Simulation summary

Q: What does PET-OMAD-S (machine-learned potential) give for rhombohedral Bi$_{3}$Sb (R3m, rhombohedral) ((0001) biaxial strain, ε = +1.5%)?
A: The strain energy per atom is 3.079 meV/atom and the average in-plane normal stress (+ tensile, − compressive) is 0.965 GPa.

Q: What does DFT (r2SCAN) give for cubic manganese aluminum (Pm$\bar{3}$m, cubic) (sheared by +1.5% between the [110] and [001] axes) (remark: doubtful)?
A: The strain energy per atom is 1.252 meV/atom and the tangential stress is 1.831 GPa.

Task: estimate the DFT-PBE result for orthorhombic InSc$_{4}$N$_{5}$ (Immm, orthorhombic) ((010) biaxial strain, ε = +1.6%).
Answer: strain energy per atom 6.268 meV/atom and average in-plane normal stress (+ tensile, − compressive) 5.488 GPa

Task: estimate the PBE+D3(BJ) result for rhombohedral Pt$_{3}$Se$_{4}$S$_{2}$ (R3, rhombohedral) ((0001) plane strained biaxially by +2%, remaining dimensions unchanged).
Answer: strain energy per atom 12.01 meV/atom and average in-plane normal stress (+ tensile, − compressive) 4.802 GPa

Task: estimate the DFT (r2SCAN) result for rhombohedral CdMgSe$_{2}$ (R3m, rhombohedral) ((10$\bar{1}$0) biaxial strain, ε = +0.5%).
Answer: strain energy per atom 0.312 meV/atom and average in-plane normal stress (+ tensile, − compressive) 0.359 GPa

Q: What does rev-vdW-DF2 give for WMo3Te8 (Imm2) (+3.6% uniaxial strain along [001], other dimensions held) (remark: doubtful)?
A: The strain energy per atom is 11.78 meV/atom.

Q: What does RPBE give for rhombohedral AgLiF$_{2}$ (R$\bar{3}$m, rhombohedral) (-2% axial strain in the [1$\bar{1}$00] direction)?
A: The strain energy per atom is 0.786 meV/atom and the stress along the uniaxial loading direction (positive for tension) is -1.116 GPa.

Q: What does PET-OMAD-S (machine-learned potential) give for Li6PBi (P-6m2) (+1.5% biaxial strain in the (0001) plane)?
A: The strain energy per atom is 2.260 meV/atom and the average in-plane normal stress (+ tensile, − compressive) is 1.333 GPa.

Q: What does PET-OMat-S (machine-learned potential) give for Ni3AgCu2Sn2 (Cmmm) (-0.8% biaxial strain in the (100) plane)?
A: The strain energy per atom is 0.834 meV/atom and the average in-plane normal stress (+ tensile, − compressive) is -1.183 GPa.

Task: estimate the DFT-PBE result for orthorhombic tridymite (SiO2) (C2221) (-2% biaxial strain in the (001) plane).
Answer: strain energy per atom 2.610 meV/atom and average in-plane normal stress (+ tensile, − compressive) -1.367 GPa

Q: What does DFT-PBE give for orthorhombic SnTiBa$_{2}$O$_{6}$ (Pmm2, orthorhombic) ((001) biaxial strain, ε = +1.5%)?
A: The strain energy per atom is 5.232 meV/atom and the average in-plane normal stress (+ tensile, − compressive) is 3.900 GPa.

Q: What does DFT-PBE give for rhombohedral HfCdZnGeO$_{6}$ (R3, rhombohedral) ((0001) biaxial strain, ε = +2.25%)?
A: The strain energy per atom is 12.19 meV/atom and the average in-plane normal stress (+ tensile, − compressive) is 7.573 GPa.

Q: What does PET-OMat-S (machine-learned potential) give for ilmenite-type manganese metagermanate (R$\bar{3}$, rhombohedral) (+2% axial strain along [0001] at fixed cross-section)?
A: The strain energy per atom is 3.117 meV/atom and the stress along the uniaxial loading direction (positive for tension) is 4.476 GPa.

Q: What does PET-MAD-S 1.6 (machine-learned potential) give for chalcopyrite magnesium silicon nitride (-1.5% axial strain in the [110] direction)?
A: The strain energy per atom is 1.489 meV/atom and the stress along the uniaxial loading direction (positive for tension) is -3.059 GPa.

Q: What does PET-OMat-S (machine-learned potential) give for orthorhombic Ru$_{9}$Nb$_{2}$Ta (Cmmm, orthorhombic) ((100) biaxial strain, ε = +1.6%)?
A: The strain energy per atom is 10.74 meV/atom and the average in-plane normal stress (+ tensile, − compressive) is 7.060 GPa.

Q: What does PET-OMat-S (machine-learned potential) give for orthorhombic Al$_{5}$InP$_{2}$As$_{4}$ (Pmm2, orthorhombic) ((010) biaxial strain, ε = +2.4%)?
A: The strain energy per atom is 11.65 meV/atom and the average in-plane normal stress (+ tensile, − compressive) is 3.261 GPa.

Task: estimate the r2SCAN+D3(BJ) result for trigonal ReNb$_{3}$S$_{4}$Se$_{4}$ (P3m1, trigonal) ((0001) biaxial strain, ε = +2%).
Answer: strain energy per atom 11.30 meV/atom and average in-plane normal stress (+ tensile, − compressive) 4.398 GPa

Task: estimate the PET-OMat-S (machine-learned potential) result for tetragonal Ni$_{4}$Pd$_{3}$Ge$_{4}$Si (I4mm, tetragonal) ((001) biaxial strain, ε = -1%).
Answer: strain energy per atom 1.701 meV/atom and average in-plane normal stress (+ tensile, − compressive) -1.976 GPa

Task: estimate the DFT-PBEsol result for tetragonal In$_{2}$PAs (P$\bar{4}$m2, tetragonal) (+4.5% axial strain along [001] at fixed cross-section).
Answer: strain energy per atom 13.49 meV/atom and stress along the uniaxial loading direction (positive for tension) 3.597 GPa

Task: estimate the rigid-ion Morse (force field) result for cassiterite (tin(IV) oxide) (+3% axial strain in the [001] direction).
Answer: strain energy per atom 11.17 meV/atom and stress along the uniaxial loading direction (positive for tension) 9.872 GPa

Q: What does DFT (LDA) give for tetragonal thallium tetrafluoroaluminate (P4/mmm, tetragonal) (+3% axial strain along [001] at fixed cross-section)?
A: The strain energy per atom is 3.357 meV/atom and the stress along the uniaxial loading direction (positive for tension) is 2.711 GPa.

Task: estimate the DFT-PBEsol result for TiO2 (Pnma) (+1.5% shear strain between [100] and [001]).
Answer: strain energy per atom 0.255 meV/atom and tangential stress 0.358 GPa

Task: estimate the DFT-PBEsol result for anti-CdCl2-type dicesium oxide ((0001) plane strained biaxially by -3.6%, remaining dimensions unchanged) (remark: doubtful).
Answer: strain energy per atom 10.05 meV/atom

Task: estimate the DFT-PBE result for a free-standing 2D crystal of divanadium pentoxide (biaxially strained in plane by +0.75%).
Answer: strain energy per atom 0.744 meV/atom and average in-plane stress (tensile positive) 1.093 N/m